Computed values

Compound & System & Method & Remark & Result \\
\hline
the reaction Si3H8* → SiH3SiH2SiH2* + H* on Si-terminated MnP-type RhSi(011) (axes b < a < c) precovered with 10.1 F per nm² & 1.58 nm² cell & r2SCAN+rVV10//rev-vdW-DF2 & the same calculation in rev-vdW-DF2 missed its lab check on clean surfaces' barriers; the layer has a lower arrangement that the search missed; the surface itself rearranges; counts from the reactant's rearranged layer; may include a further rebuilding of the surface; a lower path, on which other bonds change too, may exist; the barrier may be too low, as DFT didn't follow the whole path; any barrier to entering the layer is left out; DFT didn't follow the whole path & transition-state energy relative to the gas-phase reactant -0.98 eV \\
dissociation of adsorbed HCOOH into CHOH* and O* on Ir(111) bearing 1.9 hexafluoroacetylacetonate per nm² & 1.61 nm² cell, hfac: hexafluoroacetylacetonate & r2SCAN+rVV10//rev-vdW-DF2 & the same calculation in rev-vdW-DF2 missed its lab check on clean surfaces' barriers; any barrier to entering the layer is left out & transition-state energy relative to the gas-phase reactant -0.12 eV \\
the reaction SiH3N(CH3)2* → N(CH3)2* + SiH3* on Ru/Si-terminated CsCl-type RuSi(110) precovered with 12.3 O per nm² & 0.97 nm² cell & optB88-vdW//rev-vdW-DF2 & the same calculation in rev-vdW-DF2 missed its lab check on clean surfaces' barriers; the surface itself rearranges; counts from the reactant's rearranged layer; the top may be too high, as its layer is in a higher form than the reactant's; the search may have missed a lower arrangement of the layer; may include a further rebuilding of the surface & transition-state energy relative to the gas-phase reactant 1.28 eV \\
Co(CO)$_4$* → Co(CO)$_3$* + CO* on the (100) face of CoSi, Co/Si-terminated, with 6.8 Cl nm⁻² preadsorbed & in-plane cell area 1.17 nm² & r2SCAN+rVV10//rev-vdW-DF2 & the same calculation in rev-vdW-DF2 missed its lab check on clean surfaces' barriers; the surface itself rearranges; the layer rearranges into a higher form than its reference, and a lower one may exist; the slab's lower magnetic state isn't used & transition-state energy relative to the gas-phase reactant -2.06 eV \\
reaction AlH(CH3)2* → AlH(CH3)* + CH3* on Al-terminated θ-CuAl2(001) precovered with 3.8 (Cp) per nm² & in-plane cell area 1.83 nm² & RPBE//rev-vdW-DF2 & the barrier may be far too high, as the path may not begin at the reactant's lowest pose; the saddle has no imaginary mode on a rigid slab; the surface itself rearranges; the layer rearranges into a higher form than its reference, and a lower one may exist; the search may have missed a lower arrangement of the layer & transition-state energy relative to the gas-phase reactant 1.88 eV \\
reaction Rh(cod)(Cp)* → Rh(Cp)* + cod* on Rh(111) precovered with 10.2 H per nm² & 1.57 nm² cell, cod: 1,5-cyclooctadiene & rev-vdW-DF2 & this method missed its lab check on clean surfaces' barriers; any barrier to entering the layer is left out; DFT didn't follow the whole path & transition-state energy relative to the gas-phase reactant 0.28 eV \\
elementary step HCOOH* ⟶ COOH* + H* on a Ru(0001) surface precovered with 4-isopropyltoluene at 0.6 nm⁻² & 1.59 nm² cell, cymene: p-cymene & RPBE//rev-vdW-DF2 & any barrier to entering the layer is left out & transition-state energy relative to the gas-phase reactant 0.40 eV \\
AlH(CH$_3$)$_2$* → Al(CH$_3$)$_2$* + H* on F-precovered, Al-terminated Al$_3$Ti(110) (15.0 F/nm²) & in-plane cell area 1.4 nm² & RPBE//rev-vdW-DF2 & the layer has a lower arrangement that the search missed; the saddle has no imaginary mode on a rigid slab; the surface itself rearranges; may include a further rebuilding of the surface; any barrier to entering the layer is left out & transition-state energy relative to the gas-phase reactant 0.02 eV \\
Si$_2$Cl$_6$* → SiCl$_2$SiCl$_3$* + Cl* on the Ni-terminated (100) surface of δ-Ni$_2$Si (b < a < c setting) with 3.8 CO/nm² preadsorbed & in-plane cell area 1.05 nm² & optB88-vdW//rev-vdW-DF2 & the same calculation in rev-vdW-DF2 missed its lab check on clean surfaces' barriers; the layer rearranges into a higher form than its reference, and a lower one may exist; any barrier to entering the layer is left out; DFT didn't follow the whole path & transition-state energy relative to the gas-phase reactant -0.44 eV \\
reaction Al(CH$_3$)$_2$Cl* → Al(CH$_3$)Cl* + CH$_3$* on Al-terminated RuAl(100) whose surface already holds 1.9 PF$_3$ per nm² & in-plane cell area 1.07 nm² & RPBE//rev-vdW-DF2 & the surface itself rearranges & transition-state energy relative to the gas-phase reactant -0.17 eV; E$_{TS}$(covered) − E$_{TS}$(clean), both relative to the gas phase -0.08 eV \\
dissociation of adsorbed Si$_2$Cl$_6$ into SiCl$_2$SiCl$_3$* and Cl* on Si-terminated CoSi$_2$(111) bearing 3.4 acetylacetonate per nm² & 1.49 nm² cell, acac: acetylacetonate & r2SCAN+rVV10//rev-vdW-DF2 & the same calculation in rev-vdW-DF2 missed its lab check on clean surfaces' barriers; the layer has a lower arrangement that the search missed; counts from the reactant's rearranged layer; the top may be too high, as its layer is in a higher form than the reactant's; the barrier may be too low, as DFT didn't follow the whole path & transition-state energy relative to the gas-phase reactant 1.52 eV \\
NbF$_5$* → NbF$_4$* + F* on Cl-precovered, Si-terminated NbSi$_2$(10$\bar{1}$2) (7.8 Cl/nm²) & in-plane cell area 1.53 nm² & r2SCAN+rVV10//rev-vdW-DF2 & the same calculation in rev-vdW-DF2 missed its lab check on clean surfaces' barriers; the layer has a lower arrangement that the search missed; the surface itself rearranges; counts from the reactant's rearranged layer; any barrier to entering the layer is left out & transition-state energy relative to the gas-phase reactant -0.34 eV \\
reaction AlH3(N(CH3)3)* → AlH3* + N(CH3)3* on Al/Co-terminated CoAl(110) precovered with 17.6 Co per nm² & in-plane cell area 0.91 nm² & optB88-vdW//rev-vdW-DF2 & the same calculation in rev-vdW-DF2 missed its lab check on clean surfaces' barriers; the barrier may be far too high, as the path may not begin at the reactant's lowest pose; the path may rise further; only an estimate, as no saddle converged; further bonds break past the saddle & transition-state energy relative to the gas-phase reactant 0.41 eV \\
reaction Ti(CH3)2Cp2* → Ti(CH3)2(Cp)* + (Cp)* on Si-terminated C54-TiSi2(111) precovered with 8.8 Cl per nm² & in-plane cell area 1.82 nm² & rev-vdW-DF2 & this method missed its lab check on clean surfaces' barriers; the barrier may be far too high, as the path may not begin at the reactant's lowest pose; the surface itself rearranges; counts from the reactant's rearranged layer; the top may be too high, as its layer is in a higher form than the reactant's; may include a further rebuilding of the surface; a lower path may have been missed; only an estimate, as no saddle converged & transition-state energy relative to the gas-phase reactant 1.19 eV \\
formation of Al(CH$_3$)$_2$* and Cl* from Al(CH$_3$)$_2$Cl* on the Al/Ni-terminated NiAl(110) slab with CH$_3$ preadsorbed at a surface density of 7.5 nm⁻² & in-plane cell area 0.94 nm² & optB88-vdW//rev-vdW-DF2 & the same calculation in rev-vdW-DF2 missed its lab check on clean surfaces' barriers; the layer has a lower arrangement that the search missed; the barrier may be far too high, as the path may not begin at the reactant's lowest pose; the layer rearranges into a higher form than its reference, and a lower one may exist; any barrier to entering the layer is left out & transition-state energy relative to the gas-phase reactant 0.18 eV \\
the reaction Si3H8* → SiH3SiH2SiH2* + H* on Ni/Si-terminated NiSi(111) precovered with 1.7 CH2CHCH2 per nm² & 1.16 nm² cell & r2SCAN+rVV10//rev-vdW-DF2 & the same calculation in rev-vdW-DF2 missed its lab check on clean surfaces' barriers; the saddle has no imaginary mode on a rigid slab; any barrier to entering the layer is left out; the saddle is mainly another motion than the bond's breaking & transition-state energy relative to the gas-phase reactant -0.53 eV \\
HCOOH* → HCO* + OH* on Mo(110) precovered with 10.7 O atoms/nm² & in-plane cell area 1.12 nm² & rev-vdW-DF2 & this method missed its lab check on clean surfaces' barriers; the layer has a lower arrangement that the search missed; the barrier may be far too high, as the path may not begin at the reactant's lowest pose; counts from the reactant's rearranged layer; the top may be too high, as its layer is in a higher form than the reactant's; any barrier to entering the layer is left out & transition-state energy relative to the gas-phase reactant -0.66 eV \\
reaction Ni(CH2CHCH2)(Cp)* → Ni(CH2CHCH)(Cp)* + H* on Si-terminated NiSi2(111) precovered with 5.2 CH2CHCH2 per nm² & in-plane cell area 1.15 nm² & r2SCAN+rVV10//rev-vdW-DF2 & the same calculation in rev-vdW-DF2 missed its lab check on clean surfaces' barriers; the layer has a lower arrangement that the search missed; the surface itself rearranges; counts from the reactant's rearranged layer; the top may be too high, as its layer is in a higher form than the reactant's; the search may have missed a lower arrangement of the layer & transition-state energy relative to the gas-phase reactant 1.16 eV \\
Ta(CH$_3$)$_3$Cl$_2$* → Ta(CH$_3$)$_3$Cl* + Cl* on I-precovered, Si-terminated TaSi$_2$(10$\bar{1}$2) (6.5 I/nm²) & in-plane cell area 1.53 nm² & optB88-vdW//rev-vdW-DF2 & the same calculation in rev-vdW-DF2 missed its lab check on clean surfaces' barriers; the saddle has no imaginary mode on a rigid slab; the surface itself rearranges; the layer rearranges into a higher form than its reference, and a lower one may exist; the search may have missed a lower arrangement of the layer; the saddle is mainly another motion than the bond's breaking & transition-state energy relative to the gas-phase reactant 1.20 eV \\
Si$_3$H$_8$* → SiH$_3$SiH$_2$SiH$_2$* + H* on F-precovered, Si-terminated Mo$_3$Si(110) (14.8 F/nm²) & in-plane cell area 1.35 nm² & rev-vdW-DF2 & this method missed its lab check on clean surfaces' barriers; the layer has a lower arrangement that the search missed; the surface itself rearranges; counts from the reactant's rearranged layer; the top may be too high, as its layer is in a higher form than the reactant's; may include a further rebuilding of the surface; any barrier to entering the layer is left out & transition-state energy relative to the gas-phase reactant 0.14 eV \\
reaction cyclo[C(CH$_3$)(SiI$_3$)CHCHCHCH]* → (MeCp)* + SiI$_3$* on Sc/Si-terminated ScSi(010) (axes c < a < b) & - & r2SCAN+rVV10//rev-vdW-DF2 & the same calculation in rev-vdW-DF2 missed its lab check; it probably has a faster way to split; only an estimate, as no saddle converged; a reactant or product has no intact minimum & transition-state energy relative to the gas-phase reactant -1.73 eV \\